Q: What does r²SCAN give for Ni-site Cu at the NiSi2(111)–TiN(111) coincidence interface with Si and Ti terminations, respectively (substituting for Ni 1.7 Å from the interface plane, one solute atom per 0.88 nm², matched at 7:12 surface cells, rotated by 10.9°, TiN strained by -2.8% and -2.8%) (remark: not checked against measurements; an idealized interface, with no sites tried inside the TiN)?
A: The segregation energy from a substitutional site in bulk NiSi2 (negative if bound) is -0.42 eV.